Computed values

C15 LaPt2 (space group Fd-3m), r2SCAN structure by DFT-HSE06 => ballistic-limit conductance per cross-sectional area, current crossing the (001) plane 0.264 ×10¹⁵ S/m², ballistic-limit conductance per cross-sectional area, current crossing the (110) plane 0.274 ×10¹⁵ S/m², ballistic-limit conductance per cross-sectional area, current crossing the (111) plane 0.279 ×10¹⁵ S/m²
isolated Ti adatom on a freestanding 2H-phase WS$_2$ monolayer biaxially stretched by 4% by r²SCAN+rVV10 (remark: not checked against measurements) => ΔH$_f$ for q = 0 with hcp Ti as the reservoir 1.98 eV
β-Si3N4(0001) with 6.0 NH2 and 6.0 NH per nm², band of the twist of NH2 bonded to two Si (mixed with the Mo-N stretch of N bonded to Mo and Si; one mode per cell) at the reacting site after the step N-H* + MoCl5 → N-MoCl4* + HCl, 1.5 nm² cell by DFT-PBEsol (remark: such values missed their lab check in r2SCAN+rVV10; the product may have lower forms) => harmonic frequency ω 1111 cm^-1
the reaction CHC* → C2* + H* on Si-terminated MnP-type RhSi(011) (axes b < a < c) by r²SCAN+rVV10//rev-vdW-DF2 (remark: the same calculation in rev-vdW-DF2 missed its lab check) => activation energy (E$_a$) relative to the adsorbed reactant state 1.90 eV
the gas-phase ion-pair formation e⁻ + Hf(SiMe3)(OMe)3 → Hf(OMe)3⁺ + SiMe3⁻ + e⁻ by ωB97M-V//ωB97X-D3(BJ) (remark: not checked against measurements) => thermochemical onset at 0 K 7.89 eV
exchange reaction TiCl$_4$(g) + AlH(CH$_3$)$_2$(g) → TiHCl$_3$(g) + Al(CH$_3$)$_2$Cl(g) by collision-limit rate theory on ωB97M-V//ωB97X-D3(BJ) (remark: not checked against measurements; no saddle was found, and the real rate may be far lower) => log10 of the upper-bound bimolecular rate constant in cm³/(molecule·s) at 100 °C (high-pressure limit) -9.5, log10 of the upper-bound bimolecular rate constant in cm³/(molecule·s) at 200 °C (high-pressure limit) -9.4, log10 of the upper-bound bimolecular rate constant in cm³/(molecule·s) at 300 °C (high-pressure limit) -9.4, log10 of the upper-bound bimolecular rate constant in cm³/(molecule·s) at 400 °C (high-pressure limit) -9.4
gas-phase dissociative ionization e⁻ + InH2(OMe) → InH(OMe)⁺ + H + 2 e⁻ by PBE0-D3(BJ)//ωB97X-D3(BJ) (remark: not checked against measurements) => thermochemical onset at 0 K 9.81 eV
cubic C (space group No. 227), intrinsic stacking fault on (111), hole concentration 2×10²⁰ cm⁻³ by DFT-r2SCAN (remark: not checked against measurements) => planar fault energy 293 mJ/m²
hydroxylated monoclinic HfO2(-111), with 2.3 terminal OH and 2.3 bridging OH per nm², surface Hf atom (bonded to 6 O, and to Xe of the adsorbate; 1.9 Å below the adsorbate-free surface's top heavy atom) beside reacted XeF2 (split into Xe (on Hf) and 2 × F (on Hf)), coverage 0.76 per nm² by PBEsol ΔSCF on r²SCAN+rVV10 geometries (remark: its lab check passed, but had no case like this; its calibration, in a metal, may not carry over; other products may be lower; less sure for a transition metal in a compound) => Hf 4f7/2 core-electron binding energy (CEBE) from the adsorbate-free substrate's vacuum level on a scale anchored to one measured line 21.04 eV
substitutional hydrogen on an oxygen site (H_O) in amorphous Ga$_2$O$_3$, averaged over sites by HISS + transition-state theory with r²SCAN prefactors (remark: a learned potential made the glass; not checked against measurements) => order of magnitude (log10) of the per-second rate of the lowest-barrier H hop among the metals at 100 °C, charge state +1 -10.0, order of magnitude (log10) of the per-second rate of the lowest-barrier H hop among the metals at 250 °C, charge state +1 -3.3, order of magnitude (log10) of the per-second rate of the lowest-barrier H hop among the metals at 400 °C, charge state +1 0.5
*CH$_3$NCCH$_2$ → *CH$_2$CNCH$_2$ + *H on RuAl(100) (Al-terminated) by optB88-vdW//rev-vdW-DF2 (remark: not checked against measurements) => reaction energy with each species adsorbed separately 0.14 eV
the reaction SiH3CH3* → CH3* + SiH3* on Si-terminated ZrSi2(021) (axes c < a < b) by r²SCAN+rVV10//rev-vdW-DF2 (remark: not checked against measurements) => reaction energy with each species adsorbed separately -1.48 eV